DFT results

formula, space group, case, functional, result
SD-Li₂PNO₂, -, ε_biax = +1% in the (010) plane, PBEsol, "energy relative to the unstrained cell 0.954 meV/atom; mean in-plane stress, positive in tension 2.010 GPa"
monoclinic ordered W₀.₁₂₅Mo₀.₈₇₅, P2/m, "+1.2% shear, axes [001] and [010]", EAM (force field), energy relative to the unstrained cell 0.868 meV/atom; shear stress 1.477 GPa